First-principles data

Calculations on the band of the S-H stretch of SH bonded to Hf (one mode per cell) at the reacting site after the step O-Hf(OMe)3* + H2S → O-Hf(OMe)2(SH)* + MeOH (earlier: Hf(OMe)4 monomer binds at O-H and loses OMe as MeOH) on α-cristobalite SiO2(101) surface with 4.9 single silanol groups per nm² (1.6 nm² cell) with r2SCAN+rVV10 (remark: such values missed their lab check in r2SCAN+rVV10; the product may have lower forms) yield a harmonic vibrational wavenumber ν̃ of 2688 cm^-1, an anharmonic frequency (Morse estimate) of 2584 cm^-1 and a ν̃_harm with H replaced by ²H of 1930 cm^-1.

Calculations on the band of the Ge-H stretch of GeH2 bonded to Ge (the lower in wavenumber of 2 such; one mode per cell) at the reacting site after the step Ge2H6(g) → Ge2H5* + H* (at the two atoms of one dimer (bare Si and bare Ge)) on clean Si(001)-2×1 (2.4 nm² cell) with r2SCAN+rVV10 (remark: the product may have lower forms) yield a harmonic vibrational wavenumber ν̃ of 2068 cm^-1, an anharmonic frequency (Morse estimate) of 1975 cm^-1 and a ν̃_harm with H replaced by ²H of 1471 cm^-1.

Calculations on the band of the rock of CH3 bonded to N (the 2nd highest in wavenumber of 3 such; one mode per cell) at the reacting site after the step N-H* + Mo(NtBu)2(NMe2)2 → N-Mo(NtBu)2(NMe2)* + HNMe2 on β-Si3N4(0001) with NH2 and NH coverages of 6.0 and 6.0 nm⁻² (1.5 nm² cell) with rev-vdW-DF2 (remark: such values missed their lab check in r2SCAN+rVV10; the product may have lower forms) yield a harmonic vibrational wavenumber ν̃ of 1102 cm^-1.

With r2SCAN+rVV10, we obtain for the band of the C-H stretch of CH bonded to two C and Ru (the higher in wavenumber of 2 such; 5 modes per cell) at the reacting site after the step RuCp2 → Ru(C5H5)* + C5H5* on bare Ru(0001) (1.0 nm² cell) (remark: such values missed their lab check in r2SCAN+rVV10; the product may have lower forms) an intensity-weighted ⟨ν̃_harm⟩ of 3237 cm^-1, an anharmonic frequency (Morse estimate) of 3112 cm^-1 and a ν̃_harm with H replaced by ²H of 2409 cm^-1.

With DFT-PBEsol, we obtain for the band of the O-H stretch of weakly hydrogen-bonded OH bonded to Ga (one mode per cell) at the reacting site after the step O-H* + AlMe3 → O-AlMe2* + CH4 on amorphous InGaZnO4 with 6.9 OH per nm² (1.2 nm² cell) (remark: such values missed their lab check in r2SCAN+rVV10; one small patch, and a learned potential made the glass; the product may have lower forms) a harmonic vibrational wavenumber ν̃ of 3602 cm^-1.

Calculations on N on P's site next to a vacancy of P in zinc-blende GaP (space group F-43m) (charge +3, Cs symmetry, local vibrational mode: the highest of 3, mainly a stretch of Ga-N) with RPBE at r2SCAN's lattice yield a harmonic wavenumber for a supercell of 64 lattice sites with single-k-point sampling of 556 cm^-1.